Simulation summary

- CaAgBi (Cmc21), neutral Ag vacancy, 24-atom cell: PBEsol calculated ε(lowest unoccupied) − ε(highest occupied) 0.000 eV
- Sr2FeNbO6 (strontium iron niobate) (P2_1/c), neutral Nb vacancy, 40-atom cell: r2SCAN (remark: not the ground state) calculated ε(lowest unoccupied) − ε(highest occupied) 0.000 eV